At the OFR2 level, nickel cadmium phosphide (Ni5CdP) (No. 123) shows a formation enthalpy of -0.2 eV/atom.

At the MACE-MPA-0 (machine-learned potential) level, aluminum gallium oxide (AlGaO3) (No. 161) shows a mean atomic volume of 9 Å³ per atom.

At the TM level, Ru4PtGa5 (P4/mmm) shows a calculated E_g of 0.0 eV.

At the rev-vdW-DF2 level, PbB2O3F2 (No. 157) (remark: doubtful) shows a harmonic mean of the directional hole effective masses of 1.750 m₀.

According to r2SCAN+rVV10, NbSn3S2Se6 (P2/m) (-1% uniaxial strain along [001]) has a mean atomic volume of 25 Å³ per atom.

At the DFT-r2SCAN level, intermetallic Ta3Ni4 (No. 139) (uniaxially strained by +1% along [100]) shows a near-Fermi-level density of states (DOS, window half-width ≈ 0.2 eV) of 0.468 states/eV per atom, an E(ε) − E(0) of 0.639 meV per atom and a longitudinal stress in uniaxial tension (+) or compression (−) of 1.467 GPa.

According to rev-vdW-DF2, Ga2AlN2P (No. 186) has a formation enthalpy of -0.4 eV/atom.

According to DFT-PBEsol, intermetallic CaLaAuGa (No. 129) has a near-Fermi-level density of states (DOS, window half-width ≈ 0.4 eV) of 0.757 states/eV per atom.